Simulation summary

Task: estimate the Stillinger-Weber (force field) result for ordered Hg₀.₂₅Zn₀.₇₅S (Pm, No. 6) (under biaxial strain of +3% in the (010) plane, other dimensions fixed) (remark: without LO-TO splitting).
Answer: highest phonon wavenumber at q = 0 (without LO–TO splitting) 432 cm^-1

Task: estimate the PBE result for In5AlP6 (Pm) (+2% biaxial strain in the (001) plane, other dimensions held).
Answer: calculated smallest valence-to-conduction band gap at the same k-point 0.550 eV